First-principles data

AgCu3O2 [R-3m] was studied in MACE-MPA-0 (machine-learned potential), where its elastic stiffness constant C$_{44}$ equals 2.43 GPa, its ν (Hill average) equals 0.465, its longitudinal acoustic velocity (polycrystalline average) equals 3.534 km/s, its transverse acoustic velocity v$_{T}$ in polycrystalline form equals 0.903 km/s and its elastic-constant Debye temperature T$_{D}$ equals 125.7 K.